{"formula": "In0.125Ga0.875As/In0.5625Al0.25Ga0.1875As0.1875P0.8125 on GaAs(001)", "xc": "HSE06 + SOC", "conduction band step from In0.125Ga0.875As to In0.5625Al0.25Ga0.1875As0.1875P0.8125 [eV]": 0.343, "valence band step from In0.5625Al0.25Ga0.1875As0.1875P0.8125 to In0.125Ga0.875As [eV]": 0.500, "calculated E_g(In0.125Ga0.875As) [eV]": 1.09, "calculated E_g(In0.5625Al0.25Ga0.1875As0.1875P0.8125) [eV]": 1.93}
{"formula": "interface of ZnTe0.5625Se0.4375 with CdSe grown on CdSe(001)", "xc": "HSE06 + SOC", "conduction band step from ZnTe0.5625Se0.4375 to CdSe [eV]": -0.881, "valence band step from CdSe to ZnTe0.5625Se0.4375 [eV]": 0.614, "calculated E_g(ZnTe0.5625Se0.4375) [eV]": 1.65, "calculated E_g(CdSe) [eV]": 1.39}
{"formula": "interface of Ga0.5625Al0.4375As with GaAs grown on GaAs(001)", "xc": "HSE06 + SOC", "conduction band step from Ga0.5625Al0.4375As to GaAs [eV]": -0.359, "valence band step from GaAs to Ga0.5625Al0.4375As [eV]": -0.252, "calculated E_g(Ga0.5625Al0.4375As) [eV]": 1.92, "calculated E_g(GaAs) [eV]": 1.30}
{"formula": "interface of ZnSe with Mg0.8125Zn0.1875Se grown on Zn0.625Mg0.375Se(001)", "xc": "HSE06 + SOC", "conduction band step from ZnSe to Mg0.8125Zn0.1875Se [eV]": 0.308, "valence band step from Mg0.8125Zn0.1875Se to ZnSe [eV]": 0.726, "calculated E_g(ZnSe) [eV]": 2.19, "calculated E_g(Mg0.8125Zn0.1875Se) [eV]": 3.23}
{"formula": "interface of In0.1875Al0.125Ga0.6875As with In0.4375Ga0.5625As0.3125P0.6875 grown on GaAs(001)", "xc": "HSE06 + SOC", "conduction band step from In0.1875Al0.125Ga0.6875As to In0.4375Ga0.5625As0.3125P0.6875 [eV]": 0.0880, "valence band step from In0.4375Ga0.5625As0.3125P0.6875 to In0.1875Al0.125Ga0.6875As [eV]": 0.248, "calculated E_g(In0.1875Al0.125Ga0.6875As) [eV]": 1.23, "calculated E_g(In0.4375Ga0.5625As0.3125P0.6875) [eV]": 1.57}
{"formula": "interface of Ga0.375In0.625As with In0.3125Al0.375Ga0.3125As grown on InP(001)", "xc": "HSE06 + SOC", "conduction band step from Ga0.375In0.625As to In0.3125Al0.375Ga0.3125As [eV]": 0.476, "valence band step from In0.3125Al0.375Ga0.3125As to Ga0.375In0.625As [eV]": 0.172, "calculated E_g(Ga0.375In0.625As) [eV]": 0.536, "calculated E_g(In0.3125Al0.375Ga0.3125As) [eV]": 1.18}
{"formula": "interface of In0.1875Al0.375Ga0.4375As0.5P0.5 with In0.25Ga0.75As0.8125P0.1875 grown on GaAs(001)", "xc": "HSE06 + SOC", "conduction band step from In0.1875Al0.375Ga0.4375As0.5P0.5 to In0.25Ga0.75As0.8125P0.1875 [eV]": -0.421, "valence band step from In0.25Ga0.75As0.8125P0.1875 to In0.1875Al0.375Ga0.4375As0.5P0.5 [eV]": -0.411, "calculated E_g(In0.1875Al0.375Ga0.4375As0.5P0.5) [eV]": 2.00, "calculated E_g(In0.25Ga0.75As0.8125P0.1875) [eV]": 1.17}
{"formula": "interface of Ga0.8125In0.1875P with GaSb0.5P0.5 grown on GaAs(001)", "xc": "HSE06 + SOC", "conduction band step from Ga0.8125In0.1875P to GaSb0.5P0.5 [eV]": 0.154, "valence band step from GaSb0.5P0.5 to Ga0.8125In0.1875P [eV]": -0.751, "calculated E_g(Ga0.8125In0.1875P) [eV]": 1.85, "calculated E_g(GaSb0.5P0.5) [eV]": 1.25}